## a free-standing (001) film of 3 cation layers cut from polar orthorhombic (Pca21) ZrO2, polar axis c, with 1 × (F⁻ added on the positive face and O replaced by F on the negative face) per 27 Å² cell
LDA on r²SCAN+rVV10 geometries results
remark: not checked against measurements; the bare film is only metastable
total-energy change from the pristine slab per charge pair introduced at the surfaces, with HF as reactant and H2O as product (negative = exothermic): -4.071 eV

## substrate-free Hf0.5Zr0.5O2 film 6 cation layers thick, cut parallel to the (110) plane of the tetragonal P42/nmc crystal, indexed on a 3.6 × 3.6 × 5.2 Å cell, Hf and Zr in alternate planes, with 1 H2O taken up on each face per 26 Å² cell
one-shot HSE06 on r²SCAN+rVV10 orbitals and geometries results
remark: the same calculation in r2SCAN+rVV10 missed its lab check; the bare film is only metastable; it may have no barrier to the lower form; only metastable
adsorption energy per H2O relative to the bare film (negative if favorable): -1.735 eV

## Pca2_1 HfO2 (011) slab in vacuum (8 cation layers), polar axis c, with 1 HCl taken up on each face per 37 Å² cell
one-shot HSE06 on r²SCAN+rVV10 orbitals and geometries results
remark: not checked against measurements; includes the effect of the field from its faces' net charge; the bare film is only metastable; it may have no barrier to the lower form; only metastable
adsorption energy per HCl relative to the bare film (negative if favorable): -2.282 eV